Calculations on Mo₂Rh₃RuSi₂ in I4mm (ε_[110] = -0.8%, uniaxial) with r2SCAN yield a mean transverse strain ε_trans of 0.187 %.